DFT results

PBEsol on r²SCAN geometries gives W migration by the vacancy mechanism in NbAl3 [I4/mmm] (starting from W on Al's site and a vacancy of Al, whose lowest pair has W moved to Nb's site) (remark: not checked against measurements; the host rearranges differently round the pair and the lone vacancy) an impurity–vacancy binding energy (positive if attractive) of 0.67 eV.
r²SCAN on r²SCAN+rVV10 geometries predicts that a surface O atom (bonded to 2 Al, and to Zn of the adsorbate; level with the adsorbate-free surface's top heavy atom; one of 2 alike) beside the adsorbed product of the step O-H* + O-ZnEt* → (O)2Zn* + C2H6 (earlier: ZnEt2 binds at O-H and loses Et as C2H6) on hydroxylated α-Al2O3(0001), with 15.3 bridging OH per nm² (coverage 0.73 per nm²) (remark: the product may have lower forms) has a Bader atomic charge q(O) in the electronic ground state of -1.48 e, a Q_Bader of O (final state, incl. core-hole charge) of -0.86 e and a highest minus lowest initial-state O 1s core-level shift (CLS) among like atoms of 0.26 eV.
DFT (r2SCAN) predicts that a Zn atom (bonded to 4 O; 3.42 Å from the defect) at an O vacancy (charge 0; the missing O was bonded to 2 Ga and 2 Zn; nearest metals Ga at 1.2 Å, Ga at 1.6 Å, Zn at 2.4 Å, Zn at 2.4 Å and Zn at 3.4 Å) in amorphous Ga-Zn oxide (Ga:Zn = 1:1) (remark: not checked against measurements; a learned potential made the glass; with the core hole its sign may differ) has an initial-state ΔBE(Zn 1s) vs. the Zn mean in the defect-free film of -0.42 eV and a Zn 1s binding energy shift in the initial-state approximation, relative to the same atom without the defect of -0.09 eV.
r²SCAN+rVV10 gives a surface W atom (bonded to H and 10 W, and to N of the adsorbate; 0.1 Å above the adsorbate-free surface's top heavy atom) beside the adsorbed product of the step N2H4 → NHNH2* + H* (N2H4 dissociates at a bond to H) on bare W(110) (coverage 0.88 per nm²) (remark: the product may have lower forms) a W–H bond length of 1.91 Å, a shortest W–W bond length of 2.72 Å, an upper end of the W–W bond-length range of 3.17 Å and a bond length between surface W and adsorbate N of 2.22 Å.
PBEsol on r²SCAN+rVV10 geometries predicts that tetragonal (P4mm) PbZr₀.₅Ti₀.₅O₃(001) sandwiched between short-circuited Cr(001) electrodes (16 cation planes thick, ending in (Zr,Ti)O2 below and PbO above, ordered alloy, bcc Cr strained to fit the film, abrupt single-domain model, polarized toward the top interface) (remark: the same calculation in HSE06 missed its lab check; sensitive to spin; a band edge may be pinned at the Fermi level) has an n-type Schottky barrier with polarisation pointing away from the interface of 0.36 eV, an electron SBH at the interface on the head side of the polarization vector of 0.25 eV, a hole Schottky barrier height with polarization pointing away from the interface of 2.04 eV and a depth of the valence-band maximum below the electrode Fermi level (P toward the interface) of 2.15 eV.
RPBE//rev-vdW-DF2 predicts that the reaction Al(CH3)2Cl* → Al(CH3)Cl* + CH3* on Al-terminated θ-CuAl2(001) precovered with 3.8 (Cp) per nm² (1.83 nm² of surface per periodic cell) (remark: the barrier may be far too high, as the path may not begin at the reactant's lowest pose; the layer rearranges into a higher form than its reference, and a lower one may exist; the search may have missed a lower arrangement of the layer; it binds differently on the clean surface; the clean surface's cell may differ in width) has a ΔEa,app (covered − clean), with gas-phase reference states of 2.43 eV.
DD-r²SCAN gives substitutional aluminum on the silicon site (Al(Si)) in zirconium orthosilicate [I4₁/amd, no. 141] (overall spin moment 1 μB when the defect charge is 0, 0 μB when it is -1) (remark: the same atoms are lower as another defect) a configuration coordinate displacement ΔQ for the 0/-1 transition of 2.52 amu^½ Å and a largest single-atom relaxation between charge states 0 and -1 of 0.19 Å.
HSE06 on r²SCAN geometries gives a Ga atom (bonded to 5 O; 3.37 Å from the defect) at an O vacancy holding one H (charge -1; as H on metal; the missing O was bonded to 1 In and 2 Ga; nearest metals Ga at 1.7 Å, In at 1.9 Å, Ga at 2.1 Å, Ga at 3.1 Å and Ga at 3.6 Å) in amorphous In-Ga-O with In:Ga = 1:5 (remark: such values missed their lab check; a learned potential made the glass; metals trap two of the electrons, and in HSE06 such forms are almost never as stable as charge +1) a ⁷¹Ga quadrupole coupling constant (C_Q) of -12.0 MHz.
hybrid DFT (HSE06) predicts that substitutional sodium on the gallium site (Na(Ga)) in zinc-blende gallium(III) arsenide [F-43m, no. 216] (charge -1, spin 1/2, about C3v symmetry, nucleus: As with 3 Ga at 2.44 Å and 1 Na at 2.68 Å, with the most spin) (remark: the isotropic part lacks core polarization; in a test radical the isotropic part was over 25% off the all-electron value) has a ⁷⁵As isotropic hfcc of 72.5 MHz and a ⁷⁵As anisotropic HFCC (A∥ − A_iso)/2 of 197 MHz.
B3LYP-D4/C-PCM gives the second transition state in the aqueous cleavage of the Si-N bond of Si(CH2SiH3)(OH)2-NHSiH3 (a cluster model of SiCN) by HO2⁻ (keeping its O-O bond) (3 further explicit waters, etchant at 1 mol/L, associative path; at this point: H transfer) a Si–N distance to the leaving group of 1.949 Å and an abs(ν_imag) of 898 cm⁻¹.
r²SCAN+rVV10 gives interstitial Fe in rhombohedral Sb2Te3 [R-3m] a r_min(Fe–Te), charge state q = +2 of 2.74 Å, a r_min(Fe–Te), charge state q = +1 of 2.76 Å and a r_min(Fe–Te), charge state q = 0 of 2.43 Å.
r²SCAN+rVV10 on r²SCAN geometries gives decohesion between adjacent (110) planes in cobalt aluminide [Pm-3m, no. 221] (separated between two adjacent mixed Co–Al layers, originally 1.99 Å apart) (remark: not checked against measurements) a relaxed cleavage energy (sum over both faces, 1×1 cell) of 5.38 J m⁻².
DFT-PBEsol gives Mn substituting for Ni at the Σ3 (111)[1-10] symmetric tilt grain boundary in fluorite NiSi2 (one solute atom per 0.88 nm²) (remark: not checked against measurements) a ΔW_sep per solute atom (Rice-Wang), solute at the most stable site of either fracture surface, negative for embrittlement of -1.30 eV.
DD-PBE0 gives V_O defect in amorphous In-Ga-Zn oxide, In/Ga/Zn = 3/2/1 (remark: a learned potential made the glass; not checked against measurements; some of its traps are shallow in r2SCAN, and may ionise in a larger cell; at some sites another trap is over 1 eV lower) a spread (1σ) of the +2/0 defect transition level over sites, once any downhill hop has occurred in each charge state of 0.26 eV.
HSE06 ΔSCF on r²SCAN+rVV10 geometries predicts that a Sb atom (in ClSb; bonded to Cl, and to 2 O of the surface) of the adsorbed product of the step O-H* + O-SbCl2* → (O)2SbCl* + HCl (earlier: SbCl3 binds at O-H and loses Cl as HCl) on amorphous SiO2 with 4.1 OH per nm² (coverage 0.69 per nm²) (remark: its lab check passed, but had no case like this; one small patch, and a learned potential made the glass; the surface is metastable, as it has a lower form; its calibration, in a metal, may not carry over; the product may have lower forms; less sure, as electrons probably drifted into a level that the hole pulls down) has a Sb 3d5/2 BE (vs. E_vac of the adsorbate-free surface, one-point calibration to experiment) of 537.12 eV.
hybrid DFT (HSE06) gives C on Si's site near the interface of SiO2 on 4H-SiC(11-20) (0.9 Å into the 4H-SiC from interface 1, at a site bonded to 3 C + 1 O, Fermi level at the VBM of 4H-SiC, against graphite and Si) (remark: one site in one model; not checked against measurements) a formation energy, charge state +2 of 4.86 eV, a formation energy, charge state +1 of 4.46 eV, a formation energy, charge state 0 of 4.19 eV, a formation energy, charge state -1 of 7.29 eV and a formation energy, charge state -2 of 10.71 eV.